DFT results

[rev-vdW-DF2//r²SCAN+rVV10] LaF₃(0001) facet, ligand transfer F* + HI → I* + HF, which hands I to a top La atom (originally bonded to 9 F), 1.33 nm² cell (remark: r2SCAN+rVV10 missed its lab check on barriers; a higher saddle may lie on the way; a lower path may exist; other bonds change too; the saddle may be that of another motion): activation barrier (from the adsorbed state) = 0.06 eV, transition-state energy (relative to the separated reactants) = -0.20 eV, reverse barrier (from the adsorbed products) = 0.31 eV
[r²SCAN] beta-Si₃N₄, O_N–Ge_Si center, in its lowest form at each charge (remark: not checked against measurements): lowest principal value of the elastic dipole (positive if it expands the crystal) (charge -1, Fermi level at the valence band top) = 0.8 eV, middle principal value of the elastic dipole (positive if it expands the crystal) (charge -1, Fermi level at the valence band top) = 2.1 eV, highest principal value of the elastic dipole (positive if it expands the crystal) (charge -1, Fermi level at the valence band top) = 16.6 eV
[r²SCAN + harmonic transition-state theory] WC (P-6m2), O migration by the interstitial mechanism, in the fastest direction, nearly isotropic, under 1 bar of O2, as if the solution stayed dilute and no compound formed (remark: not checked against measurements; a lower path may have been missed): log10 of the permeability in atoms/(m s) (100 °C) = -48.7, log10 of the permeability in atoms/(m s) (400 °C) = -18.9, log10 of the permeability in atoms/(m s) (800 °C) = -5.0
[DD-r²SCAN] Si₂N₂O (Cmc2₁, no. 36), Fe_Si defect, net spin 4 μB at charge 0 and 5 μB at charge -1 (remark: such values missed their lab check): relaxation energy (charge 0, from the geometry of charge -1) = 0.89 eV, Huang Rhys factor (charge 0, from the geometry of charge -1) = 12, effective phonon energy (charge 0, along the 0/-1 configuration coordinate) = 65 meV, relaxation energy (charge -1, from the geometry of charge 0) = 1.01 eV, Huang Rhys factor (charge -1, from the geometry of charge 0) = 12, effective phonon energy (charge -1, along the 0/-1 configuration coordinate) = 73 meV
[HSE06 on r²SCAN geometries] amorphous indium zinc oxide with an atomic In:Zn ratio of 1:2, O atom (bonded to 2 In and 1 Zn; 3.02 Å from the defect) at an O vacancy (charge +2; the missing O was bonded to 2 In and 2 Zn; nearest metals Zn at 2.2 Å, In at 2.5 Å, In at 2.6 Å, Zn at 2.7 Å and Zn at 3.1 Å) (remark: such values missed their lab check; a learned potential made the glass): quadrupole coupling C_Q of ¹⁷O = 4.65 MHz
[r²SCAN] hafnium boride (HfB₂) (P6/mmm, no. 191), vacancy-mediated migration of Ag, on Hf's site, paired with a vacancy of Hf: Bader charge of Ag (in the lowest state) = 0.25 e, magnetic moment of Ag (in the lowest state) = 0 μB, relaxation volume (in the lowest state) = -0.6 Å³, shortest Ag-B distance (in the lowest state) = 2.33 Å, shortest Ag-Hf distance (in the lowest state) = 2.92 Å
[r²SCAN+rVV10] Mg+Ge co-substituted GaN in the zinc blende structure (cation site fractions: Mg 4.17%, Ge 4.17%), stress-free, one quasi-random Ga44Mg2Ge2N48 cell (remark: not checked against measurements): lattice constant a = 4.495 Å
[DD-r²SCAN] wurtzite GaN (P6₃mc, no. 186), Mn_Ga–F_N center, net spin 4 μB at charge 0 and 5 μB at charge -1 (remark: one charge is never the lowest (negative U); may be a broken-symmetry spin state; it has rearranged away from the named sites; such barriers missed their lab check, and real ones can be far lower): classical capture barrier from the configuration-coordinate curves (electron capture at charge 0) = 0.09 eV